Simulation summary

According to DFT (PBE), orthorhombic CaCl2 in Pnnm has a Θ_D (elastic) of 257.9 K.

According to DFT (PBEsol), LiNbO2 in #194 (-0.75% (0001) biaxial strain) has a perpendicular strain ε_⊥ along the (0001) normal of 0.275 %.

At the HSE06@PBE level, Se4TaTl3 in #217 shows a calculated E_g (direct) of 2.893 eV.

At the DFT (PBEsol) level, AlB3N4 in P63mc shows a calculated energy band gap of 4.78 eV.